{"formula": "film of BaTiO₃(112̄0) (R3m) on ThS₂(011) (Pnma)", "xc": "r2SCAN+rVV10", "interfacial work of separation [J m-2]": 1.45, "shortest distance across the interface [Å]": 2.14, "interface dipole (ID) [eV]": -1.32}
{"formula": "film of SmRh(110) (Pm3̄m) on ScPd₃(110) (Pm3̄m)", "xc": "r2SCAN+rVV10", "interfacial work of separation [J m-2]": 3.27, "shortest distance across the interface [Å]": 2.72, "contact potential [eV]": -1.11}
{"formula": "film of PbTiO₃(100) (P4mm) on Bi₂O₂Se(101) (I4/mmm)", "xc": "r2SCAN+rVV10", "interfacial work of separation [J m-2]": 0.99, "shortest distance across the interface [Å]": 1.89, "interface dipole (ID) [eV]": 0.88}
{"formula": "Na(110) on Ta₂O₅(100)", "xc": "r2SCAN+rVV10", "remark": "this method failed its lab check", "interfacial work of separation [J m-2]": 1.02, "work of adhesion (lesser of the work of separation and twice the metal surface energy) [J m-2]": 0.53, "equilibrium contact angle [degrees]": 0}
{"formula": "film of W(110) (Im3̄m) on SnSe(100) (Pnma)", "xc": "r2SCAN+rVV10", "remark": "this method failed a lab check: work of separation", "interfacial work of separation [J m-2]": 2.17}
{"formula": "film of TaMoN(001) (P4/nmm) on Ba₃In₂O₆(001) (I4/mmm)", "xc": "r2SCAN+rVV10", "remark": "this method failed a lab check: work of separation", "interfacial work of separation [J m-2]": 1.64}
{"formula": "film of MgF₂(101) (P4₂/mnm) on NbBO₄(110) (I4₁/amd)", "xc": "r2SCAN+rVV10", "interfacial work of separation [J m-2]": 1.47, "shortest distance across the interface [Å]": 1.95}
{"formula": "Ba(110) on B-ended ReB₂(0001)", "xc": "r2SCAN+rVV10", "interfacial work of separation [J m-2]": 2.17, "work of adhesion (lesser of the work of separation and twice the metal surface energy) [J m-2]": 0.80, "equilibrium contact angle [degrees]": 0, "film–substrate separation [Å]": 2.39}
{"formula": "Nb(110) on YF₃(111)", "xc": "r2SCAN+rVV10", "remark": "this method failed a lab check: a work of adhesion's change between two substrates", "interfacial work of separation [J m-2]": 0.93, "work of adhesion (lesser of the work of separation and twice the metal surface energy) [J m-2]": 0.93, "equilibrium contact angle [degrees]": 129}
{"formula": "Cmcm ScSi(010) on R3m NiS(11-20)", "xc": "r2SCAN+rVV10", "interfacial work of separation [J m-2]": 2.18, "shortest distance across the interface [Å]": 2.24, "contact potential [eV]": -2.97}
{"formula": "Im-3m Mo(110) on Pmmn Cu3Ge(100)", "xc": "r2SCAN+rVV10", "interfacial work of separation [J m-2]": 3.73, "shortest distance across the interface [Å]": 2.48, "contact potential [eV]": -0.24}
{"formula": "Ag(001) on Al-ended Nb₂AlC(0001)", "xc": "r2SCAN+rVV10", "interfacial work of separation [J m-2]": 2.83, "work of adhesion (lesser of the work of separation and twice the metal surface energy) [J m-2]": 2.59, "equilibrium contact angle [degrees]": 0, "film–substrate separation [Å]": 2.04}
{"formula": "film of AuZn(110) (Pm3̄m) on Cu₃Sn(001) (Pmmn)", "xc": "r2SCAN+rVV10", "interfacial work of separation [J m-2]": 1.93, "shortest distance across the interface [Å]": 2.48, "contact potential [eV]": 0.35}
{"formula": "film of TiAl₃(101) (I4/mmm) on Bi₂Se₃(0001) (R3̄m)", "xc": "r2SCAN+rVV10", "remark": "this method failed a lab check: work of separation", "interfacial work of separation [J m-2]": 1.73}
{"formula": "film of InSe(0001) (P6̄m2) on AgCuS(100) (Cmcm)", "xc": "r2SCAN+rVV10", "interfacial work of separation [J m-2]": 0.27, "shortest distance across the interface [Å]": 3.23, "interface dipole (ID) [eV]": -0.19}
{"formula": "film of Pt₃Si(101̄) (C2/m) on MoO₃(100) (Pnma)", "xc": "r2SCAN+rVV10", "remark": "this method failed a lab check: work of separation", "interfacial work of separation [J m-2]": 0.91}
{"formula": "film of TlBiS₂(0001) (R3̄m) on CdS(111)A (F4̄3m)", "xc": "r2SCAN+rVV10", "interfacial work of separation [J m-2]": 0.41, "shortest distance across the interface [Å]": 2.68, "interface dipole (ID) [eV]": -0.60}
{"formula": "film of Nb₃Sn(100) (Pm3̄n) on BaSe(100) (Fm3̄m)", "xc": "r2SCAN+rVV10", "remark": "this method failed a lab check: work of separation", "interfacial work of separation [J m-2]": 1.02}
{"formula": "film of TiSi₂(010) (Cmcm) on Mg₂Sn(111) (Fm3̄m)", "xc": "r2SCAN+rVV10", "remark": "this method failed a lab check: work of separation", "interfacial work of separation [J m-2]": 1.34}
{"formula": "P63/mmc VP(10-10) on P-3m1 Ti2O(10-10)", "xc": "r2SCAN+rVV10", "interfacial work of separation [J m-2]": 4.09, "shortest distance across the interface [Å]": 2.21, "contact potential [eV]": 1.21}
{"formula": "film of LaSF(001) (P4/nmm) on Sb₂S₃(100) (Pnma)", "xc": "r2SCAN+rVV10", "interfacial work of separation [J m-2]": 0.26, "shortest distance across the interface [Å]": 3.00, "interface dipole (ID) [eV]": 0.26}
{"formula": "film of Sc₂S₃(001) (Fddd) on InP(110) (F4̄3m)", "xc": "r2SCAN+rVV10", "interfacial work of separation [J m-2]": 0.49, "shortest distance across the interface [Å]": 2.73, "interface dipole (ID) [eV]": -0.31}
{"formula": "Ag(111) on brookite-structured TiO₂(110)", "xc": "r2SCAN+rVV10", "remark": "this method failed a lab check: a work of adhesion's change between two substrates", "interfacial work of separation [J m-2]": 0.71, "work of adhesion (lesser of the work of separation and twice the metal surface energy) [J m-2]": 0.71, "equilibrium contact angle [degrees]": 115}
{"formula": "film of K₂PtCl₄(111) (P4/mmm) on AgScO₂(011̄2) (R3̄m)", "xc": "r2SCAN+rVV10", "interfacial work of separation [J m-2]": 0.49, "shortest distance across the interface [Å]": 2.70, "interface dipole (ID) [eV]": -0.04}
{"formula": "film of CaF₂(111) (Fm3̄m) on TlAgTe(001) (Pnma)", "xc": "r2SCAN+rVV10", "interfacial work of separation [J m-2]": 0.23, "shortest distance across the interface [Å]": 2.83, "interface dipole (ID) [eV]": 0.02}
{"formula": "Sc(0001) on V2C(111) (ζ-Fe2N structure)", "xc": "r2SCAN+rVV10", "interfacial work of separation [J m-2]": 3.62, "work of adhesion (lesser of the work of separation and twice the metal surface energy) [J m-2]": 3.00, "equilibrium contact angle [degrees]": 0, "film–substrate separation [Å]": 1.44}
{"formula": "film of Hf₃Al₃C₅(0001) (P6₃/mmc) on MnF₂(101) (P4₂/mnm)", "xc": "r2SCAN+rVV10", "remark": "this method failed a lab check: work of separation", "interfacial work of separation [J m-2]": 2.08}
{"formula": "film of Ag(100) (Fm3̄m) on BaGeO₃(001) (P2₁2₁2₁)", "xc": "r2SCAN+rVV10", "remark": "this method failed a lab check: work of separation", "interfacial work of separation [J m-2]": 0.63}
{"formula": "Pd(111) on MoB(110)", "xc": "r2SCAN+rVV10", "interfacial work of separation [J m-2]": 4.01, "work of adhesion (lesser of the work of separation and twice the metal surface energy) [J m-2]": 3.78, "equilibrium contact angle [degrees]": 0, "film–substrate separation [Å]": 1.55}
{"formula": "film of Al₄CO₄(110) (Cmc2₁) on AlGaN₂(010) (Pmc2₁) [wurtzite (10-10)]", "xc": "r2SCAN+rVV10", "interfacial work of separation [J m-2]": 1.25, "shortest distance across the interface [Å]": 1.89, "interface dipole (ID) [eV]": 1.23}
{"formula": "film of Ti₂GaC(0001) (P6₃/mmc) on TeO₂(100) (P4₁2₁2)", "xc": "r2SCAN+rVV10", "remark": "this method failed a lab check: work of separation", "interfacial work of separation [J m-2]": 5.76}
{"formula": "film of Na₂O(111) (Fm3̄m) on GeTe(112̄0) (R3m)", "xc": "r2SCAN+rVV10", "interfacial work of separation [J m-2]": 0.34, "shortest distance across the interface [Å]": 3.14, "interface dipole (ID) [eV]": -1.21}